DFT results

A neutral Ag-on-Fe antisite defect (Ag_Fe) in Fe2CuAgO4 (space group No. 187) (32-atom cell) was studied in PBEsol+DMFT, where its maximum PM-phase persistent d-shell moment equals 4.729 μ_B and its largest instantaneous d-electron local moment equals 4.755 μ_B.
Within r2SCAN+D3(BJ)-ATM, the (100) surface of BaInSb (space group Pnma) (8.2 Å film) is found to have a surface formation energy of 0.77 J m-2.
Within hybrid DFT (HSE06), the (11-20) surface of Nb2CuCS2 (space group P3m1) (10.0 Å film) (remark: doubtful: it includes the strain energy of another functional's geometry) is found to have a surface formation energy of 1.44 J m-2.
orthorhombic molybdenum trioxide was studied in DD-PBE0, where its theoretical widest DOS gap near the Fermi level EF equals 3.599 eV and its theoretical ε(lowest unoccupied) − ε(highest occupied) equals 3.599 eV. Experiment gives it an optical gap of 3.1 eV (α, orthorhombic, powder, 298 K, approximate, UV-Vis diffuse reflectance).
Within rev-vdW-DF2, an Ir-for-Si substitution (Ir_Si) in CaF2-type nickel disilicide (1 in 16) is found to have a DOS within ~0.4 eV of EF of 0.330 states/eV per atom.
the CrCs2F6(110) surface (space group No. 225) (6.3 Å film) was studied in N12-SX, where its maximum local spin moment equals 1.808 μ_B.
Within r2SCAN+rVV10, a neutral vacant Ti site (Va_Ti) in MnTiO4 (space group No. 66) (36-atom cell, from the pure elements) (remark: doubtful: it includes the strain energy of another functional's geometry) is found to have a ΔEf of 14.46 eV.
Within DFT (PBEsol), a (100)-oriented slab of PdLa3 (about 7 Å thick, with Y for the outermost La) is found to have a DOS within ~0.2 eV of EF of 1.205 states/eV per atom.
Pt9CoFe2 (space group No. 123) was studied in BEEF-vdW (remark: not the ground state), where its DOS within ~0.4 eV of EF equals 1.116 states/eV per atom, its spin polarization near EF equals -39.22 % and its maximum local spin moment equals 3.215 μ_B.
A neutral Sn-on-In antisite defect (Sn_In) (site 2 of 4) in ordered In4.5Ga0.5Sn (space group No. 123) (24-atom cell) was studied in DFT (r2SCAN), where its DOS within ~0.4 eV of EF equals 0.472 states/eV per atom.
Within r2SCAN+D3(BJ), TiHf2Se2Te4 (space group No. 12) is found to have a ΔHf of -1.09 eV/atom.
Within DFT (PBEsol), a neutral Al-on-La antisite in La2CuZn4Al3 (space group P-4m2) (30-atom cell) is found to have a DOS within ~0.4 eV of EF of 0.449 states/eV per atom.
Within DFT (PBEsol), SnInSr2 (space group No. 11) is found to have a θD from elastic constants of 213.9 K.
HgNaSe (space group No. 12) was studied in HSE12, where its CBM effective mass equals 0.24 m_e.
Within DFT (PBEsol), PtIrZr4 (space group No. 124) is found to have a C33 of 235.2 GPa, a C44 of 34.01 GPa, a polycrystalline Poisson's ratio ν (Hill average) of 0.394, an isotropic aggregate VP of 4.313 km s⁻¹, an aggregate shear-wave velocity VS of 1.801 km s⁻¹ and a θD from elastic constants of 224.8 K.
the Al3CrLa3Ge2(10-10) surface (space group No. 189) (12.4 Å film) was studied in r2SCAN+rVV10, where its DOS within ~0.2 eV of EF equals 0.319 states/eV per atom, its spin polarization near EF equals 1.73 % and its maximum local spin moment equals 3.582 μ_B.
Within PET-OMat-S (machine-learned potential), Zr4Co3NiSi4 (space group Pm) is found to have a ΔHf of -0.87 eV/atom.
Within r2SCAN+rVV10, a Bi-for-Se substitution (Bi_Se) (site 1 of 3) in ordered W0.25Mo0.75Se1.5Te0.5 (space group No. 8) (1 in 12) (remark: doubtful: the moment doesn't fit the electron count, so bands are partly filled on this k-mesh) is found to have a total spin moment ms of the cell of 0.833 μ_B and a maximum local spin moment of 0.157 μ_B.
Within DFT (r2SCAN), Al3V2 (space group No. 63) is found to have a ΔHf of -0.16 eV/atom.
Within hybrid DFT (HSE06), the Mn2Rb3Br7(001) surface (space group No. 139) (13.6 Å film) (remark: not the ground state) is found to have a surface formation energy of 0.07 J m-2.
An Al-for-Cr substitution (Al_Cr) in 2H-chromium disulfide (1 in 8) was studied in r2SCAN+rVV10 (remark: doubtful: it relaxed to a cell whose proportions differ from the given one's by over 8%), where its energy of substitution equals 1.27 eV.
the AlCuW(0001) surface (space group No. 151) (8.5 Å film) was studied in DFT (r2SCAN), where its DOS within ~0.2 eV of EF equals 0.638 states/eV per atom.
Within DFT (r2SCAN), the IrV2Ti(110) surface (space group No. 216) (6.4 Å film) is found to have a theoretical E_gap of 0.00 eV.
Within DFT (r2SCAN), a neutral O interstitial in ScZr7 (space group Immm) (24-atom cell) is found to have a DOS within ~0.4 eV of EF of 0.853 states/eV per atom.